Calculated properties

Crystal, System, Functional, Remark, Mixing energy relative to isostructural WMoS4 and WMoTe4 sheets [meV per atom]
WMoTeS3, 2D sheet, DFT-PBEsol, doubtful: it includes the strain energy of another functional's geometry, 19.28